compound, case, functional, remark, molecular adsorption energy (negative if bound) [eV]
a-SiO₂ with an OH site density of 4.1 sites/nm², "HfCl4 adsorbed on a full inhibitor layer of butyltrihydroxysilane (bound by Si(nBu)(OH)3 + H* → SiC4H11O2* + H2O; 2.8 per nm²), A = 1.45 nm² per cell", rev-vdW-DF2//r2SCAN+rVV10, not checked against measurements; one patch of a glass that a learned potential made; the slab has a lower form, -1.34
a-TiO₂ with an OH site density of 4.1 sites/nm², "acetic acid adsorbed, A = 1.46 nm² per cell", HSE06-D3(BJ)//r2SCAN+rVV10, not checked against measurements; one patch of a glass that a learned potential made, -1.32
a-Ta₂O₅ with an OH site density of 4.7 sites/nm², "tricarbonyl(trimethylenemethane)ruthenium adsorbed on a full inhibitor layer of ethanol (bound by EtOH + OH* → C2H5O* + H2O; 4.7 per nm²), less one molecule per cell,, A = 1.27 nm² per cell", rev-vdW-DF2//r2SCAN+rVV10, not checked against measurements; one patch of a glass that a learned potential made; the slab has a lower form, -0.54
"β-Si₃N₄(0001) with mixed OH/NH termination (6.0 and 6.0 groups per nm², respectively)", "Mo(C6H6)2 adsorbed, A = 1.50 nm² per cell", HSE06-D3(BJ)//r2SCAN+rVV10, not checked against measurements; a structure isn't fully relaxed; the slab has a lower form, -0.76
H/Si(110) (1 H on each first-layer Si), "MoO2Cl2 adsorbed, A = 1.25 nm² per cell", optB88-vdW//r2SCAN+rVV10, not checked against measurements, -0.45
clean Cu(111) surface, "RuO4 adsorbed on a full inhibitor layer of butylamine (bound by BuNH2 → C4H10N* + ½ H2; 6.1 per nm²), A = 1.48 nm² per cell", optB88-vdW//r2SCAN+rVV10, "not checked against measurements; it binds more strongly between the inhibitors; the adsorbed precursor is ionized, so this holds only at about one per cell", -0.85
bare W(110), "pentakis(dimethylamido)tantalum adsorbed on a full inhibitor layer of aniline (bound by aniline → C6H6N* + ½ H2; 2.0 per nm²), less one molecule per cell,, 1.48 nm² cell", r2SCAN+rVV10, not checked against measurements, -1.26
"amorphous WO₃ surface bearing 4.1 OH groups per square nanometer, a model of the native oxide on W metal", "bis(ethylcyclopentadienyl)ruthenium adsorbed, A = 1.46 nm² per cell", optB88-vdW//r2SCAN+rVV10, not checked against measurements; one patch of a glass that a learned potential made, -1.34
clean TiN(100) surface, "MoO2Cl2 adsorbed on a full inhibitor layer of trimethoxy(phenyl)silane (bound by SiPh(OMe)3 → SiC8H11O2* + CH3O*; 1.1 per nm²), less one molecule per cell,, A = 1.78 nm² per cell", optB88-vdW//r2SCAN+rVV10, not checked against measurements, -4.64
clean Ru(0001) surface, "tetrakis(dimethylamido)hafnium adsorbed on a full inhibitor layer of 1,2,4-triazole (bound by triazole → C2H3N3*; 3.8 per nm²), A = 1.57 nm² per cell", optB88-vdW//r2SCAN+rVV10, not checked against measurements, -1.04
a-Al₂O₃ with an OH site density of 7.2 sites/nm², "MoO2Cl2 adsorbed on a full inhibitor layer of butylphosphonic acid (bound by BuPO3H2 + OH* → PC4H10O3* + H2O; 5.4 per nm²), less one molecule per cell,, A = 1.11 nm² per cell", rev-vdW-DF2//r2SCAN+rVV10, not checked against measurements; includes a rearrangement of the surface; one patch of a glass that a learned potential made; the reference layer relaxed to a lower form; the slab has a lower form, -0.90
clean Mo(110) surface, "methoxytrimethylsilane adsorbed, A = 1.12 nm² per cell", RPBE//r2SCAN+rVV10, not checked against measurements, 0.41
clean C54-TiSi₂(001), "MoOF4 adsorbed, A = 1.57 nm² per cell", rev-vdW-DF2//r2SCAN+rVV10, "not checked against measurements; a lower, reacted state exists; the slab has a lower form", -2.47
hydroxylated m-ZrO₂(-111) surface (4.5 bridging OH/nm²), "tetrakis(dimethylamido)hafnium adsorbed on a full inhibitor layer of acetylacetone (enol) (bound by Hacac + OH* → C5H7O2* + H2O; 3.0 per nm²), A = 1.33 nm² per cell", HSE06-D3(BJ)//r2SCAN+rVV10, not checked against measurements, -0.66
amorphous HfO2 with 6.7 OH per nm², "HfI4 adsorbed on a full inhibitor layer of trimethoxy(propyl)silane (bound by Si(nPr)(OMe)3 + H* → SiC5H13O2* + CH4O; 2.5 per nm²), less one molecule per cell,, 1.19 nm² cell", rev-vdW-DF2//r2SCAN+rVV10, not checked against measurements; includes a rearrangement of the surface; one patch of a glass that a learned potential made, -1.17